Calculated properties

- ordered VSe0.75S0.25 [Pm]: PBEsol average volume per atom 14.6 Å³/atom
- Co3GaAl2In [C2/m]: SevenNet-l3i5 (machine-learned potential) average volume per atom 14.2 Å³/atom